diamond cubic silicon (Fd-3m), Ru_i, charge-neutral, N↑ − N↓ = 2
functional: DFT-PBEsol
remark: from a small supercell, whose images affect the defect strongly
Ru-Si bond length (4 nearest Si atoms): 2.45 angstrom
Ru–Si stretching force constant for the 4 nearest Si neighbors: 4.3 eV/Å²
Ru–Si distance (5th to 10th nearest Si atoms): 2.70 angstrom
radial spring constant between ruthenium and the 5th to 10th closest silicon atoms: 1.3 eV/Å²